r2SCAN gives Cu₃Nb in Cmcm a V/N of 13.1 A^3/atom. HSE06 predicts that Ga₂NiAg₂Te₅ in Cm (remark: the magnetic order is undecided) has a largest atomic magnetic moment of 1.23 μB, a volume magnetization μ0M of 0.06 T and an energy advantage of parallel spin alignment over the best alternative arrangement of 5 meV per magnetic atom. HSE06 gives GaCd₂AsS₂ in Pmn2₁ a calculated bandgap energy of 1.20 eV. Boltzmann equation in the hybrid HSE06 predicts that MnCo₂CaO₆ in Cm (temperature: 300) has a mean ratio of phonon linewidth to phonon frequency at 300 K from the Boltzmann equation with HSE06 force constants of 0.50 % and a proportion of lattice thermal conductivity due to interband phonon tunnelling at 300 K (Boltzmann transport, HSE06) of 1.00 %. r2SCAN gives SnZnRu in Fdd2 a V/N of 15.9 A^3/atom. r2SCAN+U predicts that PbBiNiNbO6 in R3 has a ΔEf of -1.90 eV atom⁻¹. HSE06 gives Ta₅Bi₃K₈O₂₄ in R3̄m a calculated bandgap energy of 2.76 eV. Boltzmann equation in r2SCAN+rVV10 predicts that K2AgGaAs2 in Ibam (temperature: 300) has an average lattice thermal conductivity at 300 K (r2SCAN+rVV10) of 0.84 W m⁻¹ K⁻¹, a r2SCAN BTE phonon thermal conductivity κph in the direction of poorest heat conduction at 300 K of 0.73 W m⁻¹ K⁻¹, a lattice thermal conductivity anisotropy ratio κ_max/κ_min at 300 K (BTE, r2SCAN) of 1.45, a r2SCAN Boltzmann-equation mean phonon linewidth relative to frequency at 300 K of 6.80 % and a coherence fraction κC/(κP + κC) at 300 K from r2SCAN BTE calculations of 20.00 %.